compound  case  functional  remark  result
breaking of the germanium-germanium bond in Ge(GeH3)(OH)2-GeH3 (a molecular model of germanium) by the NH2O⁻ ion in water  3 extra explicit H2O, [etchant] = 1 M, associative pathway  r²SCAN-D4/SMD//B3LYP-D4  this method missed its lab check; no saddle was found, so a constrained structure stands in for it  Gibbs free energy of the first transition state (Ge-O bond formation) relative to the separated reactants at 25 °C 13.2 kJ/mol
Si–O bond cleavage in SiH2(OSiH3)–OSiH3 (hydrogen silsesquioxane cluster model) by F⁻ in aqueous solution  3 extra explicit H2O, [etchant] = 1 M, associative pathway  DLPNO-CCSD(T)/CBS//B3LYP-D4 plus ωB97M-V/SMD solvation  this method missed its lab check; no saddle was found, so a constrained structure stands in for it  Gibbs free energy of the first transition state (Si-F bond formation) relative to the separated reactants at 25 °C 124.0 kJ/mol; Gibbs energy at 25 °C of the second transition state, where the silicon–oxygen bond breaks, referenced to infinitely separated reactants 71.2 kJ/mol
oxidative attack of peracetic acid on the Si–Ge bond of SiH(GeH3)F–GeH3 (a cluster mimicking SiGe) in aqueous medium  microsolvated by 3 additional H2O, c(etchant) = 1 mol/L, oxidation in multiple steps  LC-ωPBE-D3(BJ)/SMD//B3LYP-D4  this method missed its lab check; in ωB97M-V/SMD it lies below a neighboring minimum, so is no barrier from that side  ΔG_TS1 referenced to the separate reactants (Si–O bond making and H transfer, T = 25 °C) 38.0 kJ/mol
the aqueous cleavage of the In-As bond of In(OH)2(H2O)-AsH2 (a cluster model of InAs) by HF  3 further explicit waters, etchant at 1 mol/L, a path on which the metal first binds the new group  ωB97M-V/C-PCM//B3LYP-D4  this method missed its lab check; no saddle was found, so a constrained structure stands in for it; includes the metal's uptake of water; the metal may hold too few waters  Gibbs free energy of the first transition state (In-F bond formation) relative to the separated reactants at 25 °C 11.1 kJ/mol